Calculated properties

1. AgSbTe2 (space group R-3m): r2SCAN+rVV10 reflectance dip wavelength 750 nm, reflectivity at the dip 59 %
2. ScMg2Zn3 (space group P-3m1): DFT (r2SCAN) reflectance dip wavelength 500 nm, reflectivity at the dip 54 %
3. MoNiP2 (space group P63/mmc): DFT (r2SCAN) reflectance dip wavelength 720 nm, reflectivity at the dip 47 %
4. Co3Ge (space group Pm-3m): DFT (r2SCAN) reflectance dip wavelength 550 nm, reflectivity at the dip 51 %
5. Mg3Pd (space group P63cm): DFT (r2SCAN) reflectance dip wavelength 400 nm, reflectivity at the dip 56 %
6. Ba2Pd5Ga4 (space group Fmmm): DFT (r2SCAN) reflectance dip wavelength 420 nm, reflectivity at the dip 34 %
7. Ca2RuPtSn4 (space group Amm2): DFT (r2SCAN) reflectance dip wavelength 670 nm, reflectivity at the dip 45 %
8. Ac2Ag2In (space group Cmmm): DFT (r2SCAN) reflectance dip wavelength 400 nm, reflectivity at the dip 49 %